Calculations on a titanium substitutional on scandium in ordered Sc0.125Al0.875N [Cm] (an ordered alloy) with DD-RSH-CAM (remark: this method missed its lab check on levels) yield an emission width at 300 K (hole capture at charge 0) of 0.71 eV. Calculations on a titanium substitutional on silicon in hafnon (HfSiO4) with DD-RSH-CAM (remark: this method missed its lab check on levels) yield an emission width at 300 K (hole capture at charge -1) of 0.87 eV. With DFT-HSE06, we obtain for a sodium substitutional on tungsten in 2H-WSe2 [P6_3/mmc] an emission width at 300 K (hole capture at charge -2) of 0.15 eV. Calculations on ruthenium in an interstitial position in tungstenite (WS2) [P6_3/mmc] with DD-RSH-CAM (remark: a lower state may be missing; this method missed its lab check on levels) yield an emission width at 300 K (electron capture at charge +1) of 0.21 eV. Calculations on a tantalum substitutional on aluminum in alpha-Al2O3 [R-3c] with DFT-HSE06 yield an emission width at 300 K (hole capture at charge +1) of 0.79 eV. With DFT-HSE06, we obtain for Ta on Al's site in zinc-blende AlP [F-43m] an emission width at 300 K (hole capture at charge 0) of 0.25 eV. With DD-RSH-CAM, we obtain for a strontium substitutional on carbon in 4H-SiC (on the 2a site with 4 Si neighbours at a mean 1.89 Å) (remark: a lower state may be missing) an emission width at 300 K (electron capture at charge +3) of 0.33 eV. With DD-RSH-CAM, we obtain for a rhodium substitutional on hafnium in monoclinic HfO2 [P2_1/c] an emission width at 300 K (electron capture at charge 0) of 0.64 eV. With DFT-HSE06, we obtain for a silicon substitutional on boron in h-BN [P6_3/mmc] (remark: a charge may not be stable; this method missed its lab check on levels) an emission width at 300 K (hole capture at charge 0) of 0.91 eV. Calculations on a potassium substitutional on zinc in wurtzite ZnO with DFT-HSE06 (remark: not checked against measurements) yield an emission width at 300 K (electron capture at charge 0) of 0.50 eV. Calculations on a rhenium substitutional on zirconium in baddeleyite (ZrO2) with DFT-HSE06 yield an emission width at 300 K (hole capture at charge 0) of 0.74 eV. Calculations on a chlorine substitutional on sulfur in 2H-MoS2 [P6_3/mmc] with DFT-HSE06 (remark: this method missed its lab check on levels) yield an emission width at 300 K (hole capture at charge 0) of 0.30 eV. Calculations on an yttrium substitutional on germanium in alpha-quartz GeO2 [P3_121] with DD-RSH-CAM (remark: this method missed its lab check on levels) yield an emission width at 300 K (electron capture at charge 0) of 0.86 eV. With DFT-HSE06, we obtain for an antimony substitutional on titanium in tetragonal BaTiO3 (remark: the perfect host is probably unstable at 0 K; a charge may not be stable; this method missed its lab check on levels) an emission width at 300 K (hole capture at charge 0) of 0.67 eV. Calculations on interstitial W in InAl7N8 [Cm] (an ordered alloy) with DD-RSH-CAM (remark: a lower state may be missing; this method missed its lab check on levels) yield an emission width at 300 K (hole capture at charge +2) of 0.56 eV. Calculations on a copper substitutional on gallium in wurtzite GaN [P6_3mc] with DD-RSH-CAM (remark: this method missed its lab check on levels) yield an emission width at 300 K (electron capture at charge 0) of 0.49 eV.